{"formula": "Sc2ZrRu3Si3", "sg": "Amm2", "xc": "PET-MAD-S 1.6 (machine-learned potential)", "incompressibility [GPa]": 158}
{"formula": "Ga4Si3GeTe4", "sg": "Cm, #8", "xc": "rVV10", "incompressibility [GPa]": 34}
{"formula": "Au5In", "sg": "P-62m, #189", "xc": "r2SCAN", "incompressibility [GPa]": 137}
{"formula": "Ba4Au", "sg": "Pm-3m, #221", "xc": "PBEsol", "incompressibility [GPa]": 16}